Simulation summary

At the PBE+D3(BJ) level, BaSr3F4Cl4 (space group I4mm) (remark: doubtful: it includes the strain energy of another functional's geometry) shows a ΔE_mix vs. P4/nmm BaFCl and P4/nmm SrFCl of 10.21 meV per atom.